First-principles data

When HfTiGa3Sb in Cmcm is calculated with DFT (r2SCAN), the V/N is 18 Å³/atom.
When GaP with 1×10¹⁴ cm⁻³ Mg at +0.6% strain is calculated with VASP (r²SCAN), the binding energy (BE) is 44.4 meV and the root-mean-square radius is 2.50 nm.
When H–Si–Si(O)–OH dimer (strain ε = +0.5%) is calculated with VASP (PBE, initial state), the oxygen 1s binding-energy shift ΔEB is -0.34 eV and the Si 2p XPS shift of the right-hand atom is 0.56 eV.
When Mg in Al5Ga31N36 is calculated with HSE06 momentum matrix elements and transition energies, the electron radiative capture coefficient is 1.60 10⁻¹³ cm³/s.
We ran r²SCAN+rVV10 on ZnTeO4 in P21/c and found that its E_form is -1.3 eV per atom.
When YSiCl₅ (001) in C2/m is calculated with r²SCAN+D4, the surface formation energy is 0.1 J m⁻².
When BaCaPd in P4/nmm is calculated with DFT (r2SCAN), the net magnetization is 0.0 μB/atom.
When CaPt₃ in Pm3̄m is calculated with DFT (r2SCAN), the crystal density is 15.43 g/cm³, the decomposition energy (negative if stable) is 191 meV atom⁻¹, the cohesive energy of the solid is 5.41 eV per atom and the DOS(EF) is 1.00 per eV per atom.
We ran DFT (r2SCAN) on PdAg₂S in Cmcm and found that its crystal density is 8.47 g/cm³, its decomposition energy (negative if stable) is 38 meV atom⁻¹, its cohesive energy of the solid is 3.39 eV per atom and its DOS(EF) is 0.10 per eV per atom.
We ran r²SCAN+rVV10 on Pb₄CdO₄I₂ in C2/m and found that its calculated minimum direct band gap is 2.91 eV.
We ran hybrid DFT (HSE06) on Cs₃ScBr₆ in C2/c and found that its calculated band gap Eg is 4.7 eV.
We ran DFT (r2SCAN) on K₃Bi₄Te₈ (0001) in P3̄m1 and found that its electron work function is 5.9 eV.
When Rb₃KNb₄N₈ in P2₁2₁2₁ is calculated with DFT (r2SCAN), the calculated band gap Eg is 2.4 eV.
When the WC/2.1 nm HfO₂/0.5 nm SiO₂ gate stack (cap plane: 1 Sc, O plane: 3 C) is calculated with our DFT code (LDA), the VT is 0.579 V, the log10 gate leakage is -5.65 A/cm², the channel sheet density Ns is 1.97 10¹²/cm², the effective workfunction is 4.78 eV and the ideal work of separation is 7.73 J m⁻².
We ran HSE (33% exact exchange) defect energies in mass action on Na-doped SnS (10^18 cm⁻³) grown at 700 °C with an anion share of 1 and found that its log10 of the hole concentration in cm⁻³ is 19.76, its common logarithm of the compensating charge per cubic centimetre is 15.46 and its dopant supersaturation is -0.548 eV.
When CsLaO₂ in P6₃/mmc is calculated with r²SCAN+rVV10, the E_form is -2.9 eV per atom.
We ran DFT (r2SCAN) on ZnPtF₆ in R3̄ and found that its E_form is -2.0 eV per atom.
We ran DFT (r2SCAN) on Sm₂Bi₄O₉ in P2₁2₁2 and found that its crystal density is 8.16 g/cm³ and its decomposition energy (negative if stable) is 16 meV atom⁻¹.
When Co2ZrGe in Fm-3m is calculated with DFT (r2SCAN), the V/N is 14 Å³/atom.
We ran DFT (r2SCAN) on CaPd₆Tl in Pmma and found that its calculated band gap Eg is 0.0 eV.
We ran r²SCAN+rVV10 on CrIBr2 in C2/m and found that its V/N is 29 Å³/atom.
We ran r²SCAN+rVV10 on perovskite-type YRh₃B (111) and found that its surface formation energy is 2.5 J m⁻².
When Hf₂N₂S (011̄1) in P3̄m1 is calculated with r²SCAN+rVV10, the surface formation energy is 1.4 J m⁻².
We ran DFT (r2SCAN) on interstitial H in NiSi2 in Fm-3m and found that its binding energy of a single interstitial H atom is -1.81 eV, its change in cell volume induced by one extra hydrogen atom is 4.2 Å3 and its H-induced change in net cell magnetic moment (one atom added) is 0.00 Bohr magnetons.